DFT results

Ta5VRu4 (P4/mmm) by r²SCAN → volume 15.7 Å³ per atom
BaFeO4Sr (Cmcm, orthorhombic) by HSE06 → calculated gap of one spin 2.37 eV
Mo2Nb6Ti (C2/m, monoclinic) by r²SCAN → unscreened plasma energy of free electrons 5.61 eV, least unscreened plasma energy over polarisations 4.83 eV, lowest plasmon 10.81 eV, plasmonic quality −ε1/ε2 at 633 nm 0.17, sunlight absorbed by an opaque piece 32 %, daylight through a 10 nm film 18 %
K3AlSb2 (Ibam), 121Sb Mössbauer spectrum by r2SCAN+rVV10 → isomer shift against InSb (Sb) 0.94 mm/s, quadrupole coupling (Sb) 7.45 mm/s, field gradient Vzz (Sb) -17.0 ×10²¹ V/m², field gradient's asymmetry (Sb) 0.26